formula  case  theory  remark  result
amorphous InGaZnO₄  O atom (bonded to 2 In and 1 Zn; 3.52 Å from the defect) at an O vacancy holding one H (charge -1; as H on metal; the missing O was bonded to 1 In, 1 Ga and 1 Zn; nearest metals In at 1.8 Å, Zn at 1.9 Å, Ga at 2.1 Å, In at 2.7 Å and In at 3.5 Å)  r2SCAN  not checked against measurements; a learned potential made the glass; it may ionize in a larger cell; metals trap two of the electrons, and in HSE06 such forms are almost never as stable as charge +1; without the cell's charged background, about 0.2 eV higher per unit of positive charge; with the core hole its sign may differ  O 1s binding energy shift without final-state effects, relative to the O average in the defect-free film -0.61 eV; initial-state O 1s core-level shift (CLS) from the same atom's binding energy in the pristine structure -0.09 eV
amorphous SiO₂ slab with a coverage of 4.1 OH nm⁻², holding the O-Ru(PhEt)(Et-chd·H)* complex from addition of Ru(PhEt)(Et-chd) to O-H*  reaction Ru(PhEt)(Et-chd·H)* + H2 → RuH(PhEt)* + Et-chd·H2, cell footprint 1.45 nm²  r2SCAN+rVV10  not checked against measurements; a higher saddle may lie on the way; a lower path may exist; one patch of a glass that a learned potential made; the precursor's own reaction is doubtful; the slab has a lower form  ΔE‡ (from the adsorbed state) 0.72 eV; transition-state energy relative to the separated reactants 0.65 eV